DFT results

Task: estimate the HSE06 result for BaCeO3 (barium cerate) (R-3).
Answer: calculated least direct gap 4.23 eV
Experimentally, BaCeO3 (Pnma) has an optical gap of 3.1 eV (powder, onset of absorption edge, air-annealed, optical transmission).

Q: What does r²SCAN+U give for Fe2O5Ta (P-1)?
A: The net magnetic moment is 0.00 μB/atom.

Q: What does r²SCAN give for B4OsRe (Amm2)?
A: The density is 12.88 g/cm³, the energy above competing phases is -32 meV/atom, the cohesive energy is 7.06 eV/atom and the states at Fermi level is 0.15 per eV per atom.

Task: estimate the r²SCAN result for Ni3Si2 (P-3m1).
Answer: density 6.55 g/cm³, cohesive energy 5.03 eV/atom and states at Fermi level 0.599 per eV per atom
In the lab, Ni3Si2 (orthorhombic, Cmc21) shows a density of 6.75 g/cm³.

Task: estimate the r²SCAN result for GaLaN2 (P212121).
Answer: density 6.83 g/cm³, energy above competing phases 128 meV/atom and cohesive energy 5.07 eV/atom

Q: What does HSE06 give for HgP2 (Pna21)?
A: The calculated least direct gap is 2.09 eV.

Task: estimate the HSE06 result for Hf2N4Zr (R-3m).
Answer: calculated least direct gap 2.20 eV, density 9.94 g/cm³ and energy above competing phases 74 meV/atom

Task: estimate the perturbation theory (r²SCAN) result for AgIn5Te8 (P-42m).
Answer: electronic permittivity, as AMSET was given it 9.4

Task: estimate the r²SCAN result for Al3Te5 (P21).
Answer: density 4.30 g/cm³, energy above competing phases 85 meV/atom and cohesive energy 3.21 eV/atom

Task: estimate the PBEsol result for CsHf2Zr4As3Te6 (C2/m).
Answer: net magnetic moment 0.00 μB/atom

Task: estimate the Boltzmann equation in PET-MAD, on a structure that the potential relaxed and DFT didn't result for O12Te3W (R-3) (temperature: 300).
Answer: share of the lattice thermal conductivity that is tunnelling between modes at 300 K by the Boltzmann equation in a learned potential 3.00 %, share of the heat-carrying phonons' scattering that is by four-phonon collisions at 300 K by the Boltzmann equation in a learned potential 3.0 %, free path beyond which half of the heat is carried at 300 K by the Boltzmann equation in a learned potential 68.0 nm, lattice thermal conductivity along a at 300 K by the Boltzmann equation in a learned potential 26.60 W/(m K), lattice thermal conductivity along b at 300 K by the Boltzmann equation in a learned potential 26.60 W/(m K) and lattice thermal conductivity along c at 300 K by the Boltzmann equation in a learned potential 35.40 W/(m K)

Task: estimate the Boltzmann equation in PET-MAD, on a structure that the potential relaxed and DFT didn't result for Ag2MgSnSe4 (I-4) (temperature: 300).
Answer: share of the lattice thermal conductivity that is tunnelling between modes at 300 K by the Boltzmann equation in a learned potential 21.74 %, share of the heat-carrying phonons' scattering that is by four-phonon collisions at 300 K by the Boltzmann equation in a learned potential 37.7 %, free path beyond which half of the heat is carried at 300 K by the Boltzmann equation in a learned potential 10.0 nm, lattice thermal conductivity along a at 300 K by the Boltzmann equation in a learned potential 0.56 W/(m K), lattice thermal conductivity along b at 300 K by the Boltzmann equation in a learned potential 0.56 W/(m K) and lattice thermal conductivity along c at 300 K by the Boltzmann equation in a learned potential 0.46 W/(m K)

Task: estimate the Boltzmann equation in r²SCAN result for BeNd2O4 (P21/c) (temperature: 300).
Answer: mean lattice thermal conductivity in r2SCAN at 300 K 3.57 W/(m K), ratio of the best direction's lattice thermal conductivity to the worst's at 300 K by the Boltzmann equation in r2SCAN 1.52, mean width of the phonons, as a share of their frequency, in r2SCAN at 300 K 2.5 % and share of the lattice thermal conductivity that is tunnelling between modes at 300 K by the Boltzmann equation in r2SCAN 13.49 %

Q: What does r²SCAN give for Ge6HgSb2Si (001) (I-4m2)?
A: The surface energy is 0.10 J/m2.

Task: estimate the Boltzmann equation in r²SCAN result for Bi2Ge2O42Pt2SiSmSn7Tm9 (C2/m) (temperature: 300).
Answer: mean lattice thermal conductivity in r2SCAN at 300 K 2.07 W/(m K), mean width of the phonons, as a share of their frequency, in r2SCAN at 300 K 4.7 % and share of the lattice thermal conductivity that is tunnelling between modes at 300 K by the Boltzmann equation in r2SCAN 34.97 %

Task: estimate the r²SCAN+rVV10 result for Ba4Cu3Pd3 (R3m).
Answer: formation energy -0.31 eV/atom

Q: What does PBEsol, with HSE06's band energies give for GaSiAsSe (P-3m1)?
A: The weighted hole mobility, the mobility times the density-of-states mass to the power 3/2 is 93 cm²/(V s) and the hole mobility in the basal plane is 140 cm²/(V s).

Task: estimate the r²SCAN result for Hf2O16Ta2ZnZr3 (21-1) (P1).
Answer: surface energy 1.27 J/m2

Task: estimate the HSE06 result for α-aluminum oxide (temperature: 300).
Answer: lattice thermal conductivity in its best direction at 300 K by the Boltzmann equation in HSE06 38.58 W/(m K), mean lattice thermal conductivity with one isotope of each element at 300 K by the Boltzmann equation in HSE06 36.33 W/(m K), share of the heat-carrying phonons' scattering that is by four-phonon collisions at 300 K by the Boltzmann equation in HSE06 3.1 %, free path beyond which half of the heat is carried at 300 K by the Boltzmann equation in HSE06 50.7 nm, lattice thermal conductivity along a at 300 K by the Boltzmann equation in HSE06 35.12 W/(m K) and lattice thermal conductivity along b at 300 K by the Boltzmann equation in HSE06 35.12 W/(m K)
Experiment gives Al2O3 (R-3c) a thermal conductivity of 30 W/(m K) (corundum, in the basal plane, 298 K).

Task: estimate the r²SCAN+rVV10 result for AuGaTe4Zn2 (I-42m).
Answer: calculated band gap 0.83 eV

Q: What does r²SCAN give for B2C2Nd (P4/mbm)?
A: The formation energy is -0.50 eV/atom.

Q: What does r²SCAN, of the electrons alone, at long wavelengths give for AgCl (silver chloride) (P63/mmc)?
A: The birefringence is 0.043 and the refractive index is 1.931.
Experimentally, AgCl (Fm-3m) has a refractive index of 2.07 (printed as n_e).

Task: estimate the a fit to the RPA's screening (on r²SCAN's bands) result for BiO2Rb (Pbcn).
Answer: inverse range of the screening 1.27 Å⁻¹

Task: estimate the r²SCAN+U, with HSE06's ε∞ result for Bi3FeMo2O12 (bismuth iron molybdate) (C2/c).
Answer: highest vibration at Γ, with the longitudinal shift 909 cm⁻¹